Calculated properties

At the level of a mean-field microkinetic model on optB88-vdW//rev-vdW-DF2 (worse than guessing on published processes), thermal ALD of TiSi2 on Si-terminated C49-TiSi2(021) (axes a < c < b) from Ti(CH3CH(CH3)O)4, then SiCl4, then H2 (doses: 10 Pa for 2 s then 100 Pa for 10 s then 100 Pa for 10 s, with 5 s purges) (remark: this model missed its lab check; growth from the precursor alone may be false; the model has no sink for the precursor's carbon, so any that stays limits growth; no growth of TiSi2, with solid SiC favoured; that may be false, as this functional puts deposition too far uphill) shows a net Si growth per cycle (100 °C) of 0.00 atoms/nm², a net Ti growth per cycle (100 °C) of 0.00 atoms/nm², a net Si growth per cycle (200 °C) of 0.00 atoms/nm², a net Ti growth per cycle (200 °C) of 0.00 atoms/nm², a net Si growth per cycle (300 °C) of 0.00 atoms/nm² and a net Ti growth per cycle (300 °C) of 0.0097 atoms/nm².